Calculations on Fm-3m ErAs(100)/Im-3m W(110) with r2SCAN+rVV10 yield a work of separation (WoS) of 2.60 J m⁻², a shortest interfacial contact distance of 2.57 Å and a CPD of -0.921 eV. With r2SCAN+rVV10, we obtain for Pm-3m CoAl(100)/Fddd TiGe$_2$(111) a work of separation (WoS) of 4.55 J m⁻², a shortest interfacial contact distance of 2.24 Å and a CPD of -0.217 eV.